DFT results

Q: What does RPBE//rev-vdW-DF2 give for the reaction ScCp2* → Sc(Cp)* + (Cp)* on Al/Sc-terminated Al3Sc(111) (remark: this method puts whole depositions too far uphill)?
A: The energy of reaction with all species adsorbed separately is -0.24 eV.